formula	space group	case	theory	result
MgSiS3	Cm	at 1.5 GPa	rVV10	unit-cell edge length a 13.79 Å; cell parameter along the b axis 3.407 Å; c 8.902 Å; density ρ 2.370 g/cm³; average nearest-neighbor distance 2.257 Å; avg. 1NN shell distance (S site) 2.300 Å
Fe2CoNi intermetallic	I-4m2	-1.2% uniaxial strain parallel to [110]	GGA-PBEsol	unit-cell edge length a 3.445 Å; c 7.254 Å; density ρ 8.848 g/cm³; average nearest-neighbor distance 2.422 Å; shortest bond length from Co to its first coordination sphere 2.422 Å; distance from Co to its farthest first-shell neighbor 2.501 Å